Computed values

Task: estimate the PBE0-D3(BJ)//ωB97X-D3(BJ) result for the gas-phase reaction MoOCl4 + Si(OH)(CH3)(OSiH3)2 → MoO(OSi(CH3)(OSiH3)2)Cl3 + HCl (second reactant: a molecular model of a silanol beside a methyl; surface modeled: a low-k organosilicate) (remark: not checked against measurements; the new group bends back onto the metal, which a surface may not allow).
Answer: reaction enthalpy at 298 K -36.1 kJ/mol

Q: What does LAK on r2SCAN geometries give for an O atom (bonded to 3 Ga at 1.86 to 1.95 Å) in amorphous In-Ga mixed oxide with a molar In-to-Ga ratio of 2:1 (defect-free, melt-quenched sample 1) (remark: such values missed their lab check; a learned potential made the glass)?
A: The quadrupole coupling C_Q of ¹⁷O is 5.03 MHz.

Q: What does PBE0-D3(BJ) give for the gas-phase reaction Ti(OH)(OMe)3 → Ti(OMe)3 + OH?
A: The Ti-O distance to the leaving ligand in the reactant is 1.821 Å, the total Wiberg-Mayer bond order to the leaving ligand is 0.93, the relaxed force constant of the bond that breaks is 337 N/m, the Bader charge on the leaving ligand in the reactant is -0.61 e and the electronic dissociation energy to unrelaxed fragments is 478 kJ/mol.

Task: estimate the r2SCAN+rVV10//PBE0-D3(BJ) result for the gas-phase reaction Ru(Me-amd)2(CO)2 → Ru(Me-amd)(CH3)(CO)2 + CH3NCNCH3 (Me-amd: N,N'-dimethylacetamidinate) (remark: not checked against measurements).
Answer: reaction enthalpy at 298 K 204.5 kJ/mol

Task: estimate the r2SCAN+rVV10 result for a lone W adatom on pristine Si(100) (asymmetric dimers, p(2×2) periodicity) (remark: this method missed its lab check on barriers; it lies within the top layers, so is no ordinary adatom; assumes that the spin changes freely along the path).
Answer: hopping diffusion barrier in the easiest direction 1.979 eV

Q: What does r2SCAN+SOC give for LaNi2AsN (Cmcm) (r2SCAN cell and atomic positions, with b > c > a)?
A: The ballistic conductance per area (across the (111) plane) is 0.525 ×10¹⁵ S/m².

Task: estimate the r2SCAN+rVV10 result for a surface O atom (bonded to 3 Hf, and to Mo of the adsorbate; 1.5 Å below the adsorbate-free surface's top heavy atom) beside the adsorbed product of the step O-H* + MoO2Cl2 → O-MoO2Cl* + HCl on hydroxylated monoclinic HfO2(-111) surface (2.3 terminal OH/nm², 2.3 bridging OH/nm²) (areal coverage of 0.76 per square nanometer) (remark: the product may have lower forms).
Answer: shortest bond length O-Hf 2.17 Å, longest bond length O-Hf 2.23 Å and bond length O-Mo (to the adsorbate) 2.16 Å

Q: What does r2SCAN+rVV10 give for one Ca atom on free-standing monolayer h-BN with a four-atom hole (one N and its three neighbours) (where it lands) (remark: this method missed its lab check)?
A: The distance from the sheet's mid-plane is 0.00 Å.

Q: What does optB88-vdW//rev-vdW-DF2 give for C2 adsorbed on the Co/Si-terminated CoSi(100) surface (remark: the same calculation in rev-vdW-DF2 missed its lab check)?
A: The formation energy (against CH4(g) and H2(g)) is 4.00 eV.

Task: estimate the rev-vdW-DF2//r2SCAN+rVV10 result for the etch step (*O)2SiF2 + HCl(g) + H2O(g) → (*O)SiClF2 + *OH + H2O(g) (HCl breaking the Si-O back bond, with H2O as the proton's relay; once the site has reacted with 1 HF) on hydroxylated α-cristobalite SiO2(101) with 4.9 single silanols per nm² (cell area 1.63 nm²) (remark: r2SCAN+rVV10 missed its lab check on barriers; a better way to the gas may need less; a higher saddle may lie on the way; the saddle covers only a later part of the step; the saddle covers only part of the step).
Answer: overall barrier (largest rise from any state to a later one, desorption included) 1.28 eV

Task: estimate the RPBE ΔSCF on r2SCAN+rVV10 geometries result for an F atom (in C4F5; bonded to C; one of 5 alike) of reacted hexafluorobutadiene (split into C4F5 (on Co and Si) and F (on Si)) on clean Si-Co-Si trilayer-terminated CoSi2(111) (areal coverage of 0.91 per square nanometer) (remark: not checked against measurements; other products may be lower).
Answer: core-level F 1s binding-energy shift (relative to F bonded to C in gaseous C4F6, 1.31 Å from its heavy neighbour, after adding the adsorbate-free surface's work function) -4.20 eV

Task: estimate the LAK on r2SCAN geometries result for an O atom (bonded to 1 Ga and 2 Zn at 1.81 to 1.99 Å) in low-density amorphous InGaZnO4 (4.75 g/cm³) (defect-free, melt-quenched sample 1) (remark: such values missed their lab check; a learned potential made the glass).
Answer: quadrupole coupling C_Q of ¹⁷O 4.15 MHz

Task: estimate the scalar-relativistic r2SCAN result for the chromium–nickel neutral-atom pair in isolation (lowest state found, referenced to the free atoms) (remark: not checked against measurements).
Answer: interaction energy (1.2 Å apart) 22.09 eV, interaction energy (1.3 Å apart) 12.69 eV, interaction energy (1.4 Å apart) 7.069 eV, interaction energy (1.5 Å apart) 3.691 eV, interaction energy (1.6 Å apart) 1.669 eV and interaction energy (1.8 Å apart) -0.249 eV

Q: What does PBEsol on rescaled r2SCAN geometries give for an isolated 1.18 nm thick (111) slab of Al3Sc (Pm-3m) (5-atomic-layer slab, ordered N adsorption on the top side at a coverage of 3.5 × 10¹⁴ atoms/cm², conduction along [1-21] at 300 K) (remark: not checked against measurements)?
A: The ballistic conductance per width (Fermi level shifted by -0.2 eV) is 5.51 G₀/nm, the ballistic conductance per width (Fermi level shifted by -0.1 eV) is 5.46 G₀/nm, the ballistic conductance per width (Fermi level shifted by +0.1 eV) is 4.31 G₀/nm and the ballistic conductance per width (Fermi level shifted by +0.2 eV) is 4.73 G₀/nm.

Q: What does r2SCAN+rVV10 with PBEsol's Born charges and ε∞ give for TiO2 in its rutile form ((110) film strained 25% of the way to the lattice of SnO2, space group Imma, the ideal rutile cell's axes a ≤ b, single domain at 0 K and fixed strain) (remark: this method missed its lab check; functionals disagree on whether it's polar; its symmetry isn't settled; undoped rutile TiO2 comes out much too soft)?
A: The lowest principal static permittivity is 176, the middle principal static permittivity is 203 and the highest principal static permittivity is 5040.

Q: What does harmonic transition-state theory on RPBE//rev-vdW-DF2 give for the reaction Al(Me-amd)(CH3)* → Al(Me-amd)* + CH3* on Al-terminated RuAl(100) (Me-amd: N,N'-dimethylacetamidinate)?
A: The log10 of the forward rate constant in s⁻¹ (200 °C) is 1.4, the log10 of the forward rate constant in s⁻¹ (300 °C) is 3.5, the log10 of the forward rate constant in s⁻¹ (400 °C) is 5.0 and the log10 of the backward rate constant in s⁻¹ (300 °C, per site at unit coverages) is 6.5.

Task: estimate the ωB97M-V/SMD//B3LYP-D4 result for the aqueous oxidation of the Si-Si bond of Si(SiH3)(OH)2-SiH3 (a cluster model of silicon) by peracetic acid with HF (+3 explicit H2O, [preassociated etchant] = 1 M, stepwise oxidation) (remark: this method missed its lab check).
Answer: electronic energy of the reactant complex relative to the separated reactants -46.4 kJ/mol, electronic energy of the first transition state relative to the separated reactants (Si-O forms and H transfer) 2.0 kJ/mol, electronic energy of the intermediate relative to the separated reactants (adduct) -6.0 kJ/mol, electronic energy of the second transition state relative to the separated reactants (Si-O forms, Si-Si breaks, O-O breaks and 3 H transfers) 14.6 kJ/mol and electronic energy of the product complex relative to the separated reactants -601.7 kJ/mol

Q: What does ωB97X-D3(BJ) give for the vapor-phase conversion of Al(CH3)3 and CH3 into Al(CH2)(CH3)2 and CH4 by an abstraction mechanism?
A: The C-H distance (reacting bond in the first reactant) is 1.10 Å, the C-H Mayer bond order (reacting bond in the first reactant) is 0.94, the Hirshfeld charge on the Al in the first reactant is 0.59 e and the Hirshfeld charge on the C at the reaction site in the first reactant is -0.32 e.

Task: estimate the ωB97M-V//ωB97X-D3(BJ) result for the gas-phase dissociation BMe2(PH3)⁺ → BMe(PH3)⁺ (rearranged) + CH3 (remark: not checked against measurements; a structure keeps a stray imaginary mode).
Answer: dissociation energy at 0 K 4.17 eV

Q: What does LC-ωPBE-D3(BJ)/SMD//B3LYP-D4 with no outer waters give for the formation of [Bi(C6H4O2)(H2O)3]⁺ from [Bi(H2O)8]³⁺ and C6H4O2²⁻ in aqueous solution with release of 5 H2O (ligand, in any protonation state: catecholate) (remark: the same calculation in ωB97M-V/SMD missed its lab check; the method's mean absolute error on like measurements is 8.8 log units)?
A: The log10 of the binding constant at 25 °C is 45.8.

Q: What does r2SCAN-D4//ωB97X-D3(BJ) give for the gas-phase dissociative electron attachment e⁻ + ZnMe2(PMe3) → ZnMe(PMe3) + CH3⁻ (remark: not checked against measurements)?
A: The thermochemical threshold energy at 0 K is 3.01 eV.

Task: estimate the r2SCAN+rVV10 result for Zr(NMe2)4 adsorbed on bare bixbyite Y2O3(111) (coverage 0.52 per nm², intact).
Answer: net Bader charge on the adsorbate -0.17 e and vacuum level shift on adsorption -0.25 eV

Q: What does r2SCAN+rVV10 give for a substrate-free ZrO2 film 4 cation layers thick, cut parallel to the (001) plane of the antipolar Pbca crystal (clean slab, indexed to a 10.1 × 5.3 × 5.1 Å bulk cell) (remark: not checked against measurements; it may have no barrier to the lower form; only metastable)?
A: The mean cation Bader charge in cation layer 1 (counted from the surface, mean of both faces) is 2.59 e and the mean cation Bader charge in cation layer 2 (counted from the surface, mean of both faces) is 2.68 e.

Q: What does GGA-PBEsol give for TiO2 in its rutile form ((110) film at +3% biaxial strain, space group Ima2, the ideal rutile cell's axes a ≤ b) (remark: the same calculation in PBEsol on the r2SCAN+rVV10 structure missed its lab check)?
A: The optical permittivity along a is 6.82, the optical permittivity along b is 6.82 and the optical permittivity along c is 8.21.

Task: estimate the LAK on r2SCAN geometries result for a Ga atom (neighbours O at 1.85, 1.87 and 1.90 Å; nearest metal Zn at 2.98 Å; 1.88 Å from the defect) with the most spin in its sphere at an O vacancy (charge +1; the missing O was bonded to 3 Ga; nearest metals Ga at 1.9 Å, Ga at 2.3 Å, Zn at 2.8 Å, Ga at 3.0 Å and Zn at 3.4 Å) in amorphous Ga-Zn mixed oxide with a molar Ga-to-Zn ratio of 1:1 (remark: a learned potential made the glass; this form is never the stable one in HSE06).
Answer: net s spin on the atom (in its PAW sphere) 0.146 electrons, net p spin on the atom (in its PAW sphere) 0.112 electrons and net d spin on the atom (in its PAW sphere) 0.001 electrons

Q: What does r²SCAN give for substitutional W on Si sites at the WSi2(110)/TiN(111) interface (tetragonal WSi2, Ti-terminated TiN) (antisite coverage of 1 per 0.71 nm², lattice matching 4:9 (surface cells), θ = 0.2°, ε(TiN) = 1.2%, 0.4%) (remark: not checked against measurements; an idealized interface, with no sites tried inside the TiN)?
A: The segregation energy from a substitutional site in bulk WSi2 (negative if bound) (most stable site) is -2.53 eV.

Task: estimate the r2SCAN+rVV10 result for ferroelectric ZrO2 (space group Pca2_1) with yttrium on 12.5% of the cation sites filling contiguous a-normal cation layers in succession and compensated by vacancies on 3.12% of the oxygen sites (supercell of Zr28Y4O62, σij = 0 for all components) (remark: the polar phase is strongly distorted).
Answer: volume per cation site 34.41 Å³ and mean polar displacement of the anions from their fluorite sites 0.215 Å

Task: estimate the r2SCAN with semicore states result for an O atom (bonded to 2 Ga and 1 Zn at 1.85 to 2.04 Å) (the lower in coupling of 2 such) in amorphous In-Ga-Zn-O (In:Ga:Zn = 1:3:2) (defect-free, melt-quenched sample 7) (remark: such values missed their lab check; a learned potential made the glass).
Answer: quadrupole coupling C_Q of ¹⁷O 4.14 MHz

Q: What does LC-ωPBE-D3(BJ)/SMD//B3LYP-D4 give for the aqueous cleavage of the Zn-O bond of Zn(OH)(H2O)2-OSn(OH)3 (a cluster model of an oxide of In, Ga, Zn or Sn, such as IGZO or ITO) by oxalic acid (3 further explicit waters, etchant at 1 mol/L, a path on which the metal first binds the new group) (remark: this method missed its lab check; includes the metal's uptake of water; the metal may hold too few waters; forms with a further bridge, which can be much lower, were left out)?
A: The Gibbs energy of the reactant complex relative to the separated reactants (25 °C) is -121.3 kJ/mol, the Gibbs energy of the first transition state relative to the separated reactants (Zn-O forms, 25 °C) is -107.6 kJ/mol, the Gibbs energy of the first intermediate relative to the separated reactants (with the bond whole and a new group other than water on the metal, 25 °C) is -138.8 kJ/mol, the Gibbs energy of the second intermediate relative to the separated reactants (with the bond whole and a new group other than water on the metal, 25 °C) is -130.3 kJ/mol, the Gibbs energy of the third transition state relative to the separated reactants (Zn-O breaks, 25 °C) is -111.6 kJ/mol and the Gibbs energy of the product complex relative to the separated reactants (25 °C) is -120.1 kJ/mol.

Q: What does transition-state theory on ωB97M-V//r2SCAN+rVV10 give for bis(tert-butylimido)bis(dimethylamido)molybdenum adsorbed on a full inhibitor layer of acetylacetone (enol) (bound by Hacac + OH* → C5H7O2* + H2O; 3.6 per nm²) on amorphous Al2O3 with 7.2 OH/nm² (supercell area of 1.11 nm²) (remark: not checked against measurements; crowded by its periodic images; one patch of a glass that a learned potential made; the slab has a lower form; with estimated vibrations)?
A: The log10 of the rate constant of molecular desorption in s⁻¹ (150 °C) is 10.2 and the log10 of the rate constant of molecular desorption in s⁻¹ (250 °C) is 12.0.

Task: estimate the rev-vdW-DF2//r2SCAN+rVV10 result for the reaction Hf(NMe2)4 → Hf(NMe2)3* + NMe2* (Hf(NMe2)4 = tetrakis(dimethylamido)hafnium) at a full inhibitor layer of trimethoxy(propyl)silane (bound by Si(nPr)(OMe)3 → SiC5H13O2* + CH3O*; 1.3 per nm²), less one molecule per cell, on bare C54-phase TiSi2(001) (supercell area of 1.57 nm²) (remark: not checked against measurements; the slab has a lower form).
Answer: transition-state energy (relative to the separated reactants) -2.56 eV, activation barrier (from the adsorbed state) 0.64 eV, shift of the transition-state energy by the inhibitor (inhibited less uninhibited surface, each at its best site) 0.05 eV and reaction energy (from the separated reactants to the adsorbed products) -2.92 eV

Q: What does r²SCAN give for F-43m InAs containing 2.8×10²⁰ cm⁻³ of Se_As defects (1.56% of As sites) (periodically repeated neutral impurity, at the pure host's r2SCAN+rVV10 lattice constants, SOC not included) (remark: the same calculation in HSE06 missed its lab check)?
A: The calculated change in the band gap (undoped host with as many electrons in jellium) is -0.004 eV.